DFT results

Ag2BaSnZn (Imm2) / DFT-PBEsol / lowest optical phonon at the zone centre (negative if imaginary) 51.10 cm⁻¹
Co3Pt2W3 (Pmm2) / EAM (force field) / lowest optical phonon at the zone centre (negative if imaginary) 52.71 cm⁻¹
Co2Ni3Pt2 (C2/m) / PET-OMat-S (machine-learned potential) / lowest optical phonon at the zone centre (negative if imaginary) 97.98 cm⁻¹
AlCo4GeMn2 (R-3m) / PET-OMat-S (machine-learned potential) / lowest optical phonon at the zone centre (negative if imaginary) 152.8 cm⁻¹